According to AM05, IrNi2GeSi2 in Pm (remark: doubtful: it includes the strain energy of another functional's geometry) has an E_f of -0.5 eV/atom.
According to DFT-PBEsol, TaNbO5 in Pmc21 has an E_f of -2.7 eV/atom.
According to DFT-PBE, Cd2HgS2Se in P3m1 has an E_f of -0.5 eV/atom.
According to MACE-MPA-0 (machine-learned potential), BeGeAs2 in R3m has an E_f of -0.1 eV/atom.
At the PBE+U level, Eu2Au2Al in P4/mbm, No. 127 shows an E_f of -0.6 eV/atom.
At the DFT-PBEsol level, Ga2AlN3 in Cm, No. 8 shows an E_f of -0.9 eV/atom.
Experiment gives HfO2 (phase not stated) a formation enthalpy of -1147.7 kJ/mol. At the DFT-PBEsol level, rutile HfO2 shows an E_f of -3.6 eV/atom.
At the DFT-PBE level, Sc2NbO5 in Cmc21, No. 36 shows an E_f of -3.2 eV/atom.